{"formula": "BeZnSe2", "sg": "I-42d, No. 122", "xc": "DD-RSH-CAM", "theoretical minimum direct energy gap [eV]": 4.069}
{"formula": "LiScC", "sg": "F-43m", "case": "+2% uniaxial strain along [111], other dimensions held", "xc": "hybrid DFT (HSE06)", "theoretical minimum direct energy gap [eV]": 1.693}
{"formula": "RbK2TlCl4", "sg": "P2/m, No. 10", "xc": "hybrid DFT (HSE06)", "theoretical minimum direct energy gap [eV]": 5.191, "G_VRH [GPa]": 8.57, "E_VRH [GPa]": 22.00, "Poisson's ratio (Voigt–Reuss–Hill average)": 0.284, "longitudinal sound velocity vl (polycrystalline) [km/s]": 3.010, "vt (polycrystal) [km/s]": 1.654}
{"formula": "ZnSe", "case": "(110) biaxial strain, ε = +1%", "experiment": "unstrained ZnSe (F-43m): band gap = 2.58 eV (298 K)", "xc": "revPBE0", "theoretical minimum direct energy gap [eV]": 3.051}